Simulation summary

- C11H11F3N2O3S (space group P-1, No. 2): r2SCAN+rVV10 heat of formation -0.4 eV/atom
- Y3Ag4In2 (space group C2/m, No. 12): r²SCAN heat of formation -0.4 eV/atom